1. bare β-Si3N4(0001), C atom (bonded to 3 H and N; 1.9 Å above the adsorbate-free surface's top heavy atom) of intact adsorbed SiMe3(NMe2), coverage 0.67 per nm²: r2SCAN on r2SCAN+rVV10 geometries (remark: the surface is metastable, as it has a lower form; at best metastable, as a reacted form is lower) ground-state Bader charge of C 0.18 e, net Bader charge of the core-ionized carbon atom, core-hole charge included -0.86 e, change in adsorbate Bader electron population from the ground state to the core-hole state (overestimates electron transfer) 0.15
2. gas-phase ion-pair formation e⁻ + AlMe2(NH3) → AlMe(NH3)⁺ + CH3⁻ + e⁻: r2SCAN-D4//ωB97X-D3(BJ) (remark: not checked against measurements) 0 K thermochemical limit for the reaction 8.56 eV
3. H-elimination step cyclo[C(CH2CH3)CH2CH2CH2CH2CH]* → cyclo[C(CH2CH3)CH2CH2CH2CHCH]* + H* on an Ru(0001) slab: rev-vdW-DF2 (remark: this method missed its lab check) barrier height from the adsorbed reactant to the transition state 0.12 eV, transition-state level on the energy profile, with the gas-phase reactant as zero -1.43 eV
4. La,Ge-codoped polar orthorhombic (Pca2_1) Hf0.5Zr0.5O2 with La on 12.5% and Ge on 6.25% of the cation sites and compensating vacancies on 3.12% of the O sites, σ = 0, single SQS configuration, Hf13Zr13La4Ge2O62: r2SCAN+rVV10 (remark: not checked against measurements) lattice parameter a 5.276 Å, unit-cell parameter b 5.132 Å, lattice constant c 5.152 Å
5. underdense amorphous InGaZnO4 of density 5.53 g/cm³, O atom (bonded to 1 In and 2 Ga; 3.68 Å from the defect) at interstitial H (charge -1; as a hydroxyl; nearest metals Zn at 2.5 Å, Ga at 2.6 Å, In at 2.7 Å, Zn at 2.8 Å and Ga at 3.0 Å): r2SCAN meta-GGA (remark: not checked against measurements; a learned potential made the glass; the structure isn't a minimum in HSE06; metals trap two of the electrons, and in HSE06 such forms are almost never as stable as charge +1; includes a lasting rearrangement of the glass; without the cell's charged background, about 0.2 eV higher per unit of positive charge; with the core hole its sign may differ) initial-state O 1s binding energy relative to the average for oxygen in the defect-free film 0.17 eV, initial-state oxygen 1s core-electron binding energy minus that of the same atom without the defect -0.11 eV
6. aqueous cleavage of the Ge-Si bond of GeH2-Si on an edge of a ten-atom cage cut from silicon and capped with H, as on a (100) face, with Si elsewhere (a cluster model of SiGe) by HF, 3 additional explicit water molecules, 1 M etchant, direct pathway without adduct formation: r2SCAN-D4/SMD//B3LYP-D4 (remark: this method missed its lab check; ωB97M-V's barriers for Ge and SiGe are far above those from measured etch rates) Gibbs free energy barrier at 25 °C (largest rise from the reactants or any preceding minimum) 167.7 kJ/mol, log10 of the pseudo-first-order Eyring rate constant per bond in s⁻¹ at 25 °C and 1 mol/L etchant -16.6
7. YPdZn in P-62m, r2SCAN structure: PBEsol + Boltzmann transport with a constant mean free path (remark: the same calculation in r2SCAN missed its lab check; so anisotropic that a polycrystal's value can lie far from the mean) apparent Hall density at T = 295 K based on the magnitude of the average R_H 5.58 ×10²² cm⁻³, Hall mobility at 295 K normalized to a 1 nm mean free path 0.796 cm²/(V s)
8. gaseous TeHBr, name: bromohydridotellurium: ωB97X-D3(BJ) Hirshfeld partial charge on tellurium 0.11 e, Hirshfeld partial charge on hydrogen 0.01 e, Hirshfeld partial charge on bromine -0.12 e
9. elementary step SiClCH2CHCH2* + * → SiCH2CHCH2* + Cl* on CoSi2(111) with Si termination: r2SCAN+rVV10//rev-vdW-DF2 (remark: the same calculation in rev-vdW-DF2 missed its lab check; the saddle has no imaginary mode on a rigid slab) barrier height from the adsorbed reactant to the transition state 1.11 eV
10. tetragonal (P42/nmc) ZrO2 with Al on 6.25% of the cation sites and compensating vacancies on 1.56% of the O sites, clamped to the polar phase's (111) plane at +1% biaxial strain, in its own lowest orientation, one quasi-random Zr30Al2O63 cell: r2SCAN+rVV10 mass density ρ 5.856 g/cc, effective polar phonon frequency ω_eff 192 cm-1
11. Si(110) covered with hydrogen except at the reacting site, band of the bend of SiH bonded to three Si (4 modes per cell) at the reacting site before the step Cl* + H* → HCl(g) (at two bonded surface atoms (Si-Cl and Ge-H)), 1.3 nm² surface cell: r2SCAN+rVV10 harmonic frequency ω of the band's lowest-frequency mode 609 cm-1, highest harmonic frequency in the band 642 cm-1
12. gaseous ZrH3(SH)⁺, doublet, rearranged, cation of: trihydrido(sulfanyl)zirconium: ωB97X-D3(BJ) vibrational zero-point energy 0.785 eV, minimum harmonic frequency ω_min 163 cm-1, harmonic wavenumber of the highest-frequency mode 3780 cm-1
13. (101)-oriented alpha-cristobalite SiO2 with 4.9 Q3 Si-OH surface sites per nm², band of the Si-O stretch of OH bonded to Si (the lower in wavenumber of 2 such; one mode per cell) at the reacting site after the step O-SiH2I* + H2O → O-SiH2(OH)* + HI (earlier: SiH2I2 binds at O-H and loses I as HI), 1.6 nm² surface cell: r2SCAN+rVV10 (remark: not checked against measurements; the product may have lower forms) IR intensity per cell from the dynamic dipole normal to the surface 15 km/mol
14. aqueous complexation reaction [Ga(H2O)6]3+ + NH3 = [Ga(NH3)(H2O)5]3+ + H2O: ωB97M-V/SMD//B3LYP-D4 with 12 explicit outer waters plus a DLPNO-CCSD(T) correction found without them (remark: the same calculation in ωB97M-V/SMD missed its lab check; the method's mean absolute error on like measurements is 2.3 log units) decadic logarithm of the complexation constant at 25 °C 5.0
15. native copper oxide modeled as Cu2O(100) with 5.6 bridging OH nm⁻², reaction [C4H9S]* + MoCl5 → Cl* + [C4H9S]MoCl4 at a full inhibitor layer of butanethiol (bound by BuSH + OH* → C4H9S* + H2O; 5.6 per nm²), surface cell area 1.43 nm²: HSE06-D3(BJ)//r2SCAN+rVV10 (remark: not checked against measurements; a surface atom is drawn up, over an unknown barrier; its electronic state is in doubt; other bonds change too) energy of the adsorbed products relative to the separated reactants 0.70 eV
16. monoclinic zirconium(IV) oxide, nitrogen-on-oxygen substitution, lowest formation energy configuration for each q: DD-r2SCAN (remark: not checked against measurements) E(4+/2+) - E_VBM 1.75 eV, pressure dependence of the (+4/+2) level above E_V, d(E_T − E_V)/dP -18 meV/GPa, pressure coefficient of the depth of the (+4/+2) charge transition level below the conduction band edge 19 meV/GPa
17. Mo (110), bare, reaction Si(NCO)4 → Si(NCO)3* + NCO*, at a gas pressure of 10 Pa, in a 1.12 nm² simulation cell: transition-state theory on r2SCAN+rVV10 (remark: this method missed its lab check on sticking probabilities; the product can fall back, so it assumes a further step that takes 1 s) common logarithm of the net per-site reaction rate in s⁻¹ at 150 °C, competition from other reactions ignored -0.4, common logarithm of the net per-site reaction rate in s⁻¹ at 250 °C, competition from other reactions ignored -0.2, common logarithm of the net per-site reaction rate in s⁻¹ at 350 °C, competition from other reactions ignored -0.1, common logarithm of the net per-site reaction rate in s⁻¹ at 450 °C, competition from other reactions ignored 0.0
18. dissociation of WOCl4(OH2) into WCl4(OH2) and O in the gas phase: r2SCAN-D4//ωB97X-D3(BJ) (remark: not checked against measurements) bond dissociation energy D_0 6.31 eV
19. aluminium nitride (AlN), hydrogen in an interstitial position, net spin moment: 0 μB for charge +1, 1 μB for charge 0, metastable defect configuration for charge 0: DD-r2SCAN (remark: one charge is never the lowest (negative U); such values missed their lab check) lattice relaxation energy in charge state +1, starting from the relaxed structure of charge state 0 1.97 eV, Huang-Rhys parameter for charge state +1, from the relaxed geometry of charge state 0 34, ħΩ (charge +1, +1/0 configuration coordinate) 55 meV, ħΩ (charge 0, +1/0 configuration coordinate) 41 meV, luminescence band width at 0 K for capture of a hole by the defect with charge 0 0.73 eV
20. substitutional In on the W site in freestanding 2H-WSe2 monolayer: dielectric-dependent range-separated hybrid r2SCAN (remark: such values missed their lab check) E(+/0) - E_VBM 0.32 eV, E_CBM - E(+/0) 2.25 eV, (+1/0) transition level referenced to vacuum -5.44 eV, E(0/−) - E_VBM 1.47 eV, E_CBM - E(0/−) 1.11 eV, (0/-1) transition level referenced to vacuum -4.30 eV
21. 4H-SiC in P63mc, O on C's site next to interstitial O, 4H polytype, charge +1, spin 1/2, on the hexagonal site of C, about Cs symmetry, nucleus: Si with 4 C at 1.87 to 1.89 Å, 2.98 Å from the atom with the most spin: PBEsol on HSE06 geometries (remark: this charge is never the stable one; the isotropic part lacks core polarization) ²⁹Si isotropic hf coupling (A_xx + A_yy + A_zz)/3 -23.8 MHz, b(²⁹Si) (A∥ = a + 2b) -2.57 MHz
22. product complex for HF + Si(OCH3)(OSiH3)3 → CH3OH + SiF(OSiH3)3 in the gas phase, singlet; second reactant: a molecular model of a methoxy group; surface modeled: silica: ωB97M-V//ωB97X-D3(BJ) (remark: not checked against measurements) enthalpy relative to the separated reactants at 298 K -66.0 kJ/mol
23. one adsorbed copper atom at a step with a triangular microfacet (B type) on the (0001) surface of cobalt: transition-state theory on RPBE (remark: the same calculation in r2SCAN+rVV10 missed its lab check on barriers; only a scale, as the barrier is under 3 kT) terrace hopping rate per path at 25 °C 2.2e+11 s⁻¹, terrace hopping rate per path at 100 °C 3.3e+11 s⁻¹, terrace hopping rate per path at 250 °C 5.2e+11 s⁻¹, terrace hopping rate per path at 400 °C 6.7e+11 s⁻¹
24. gaseous 1,2,4,5-C6H2F4⁻, doublet, anion of: 1,2,4,5-tetrafluorobenzene: ωB97X-D3(BJ) (remark: the ion is at best metastable) vibrational zero-point energy 1.729 eV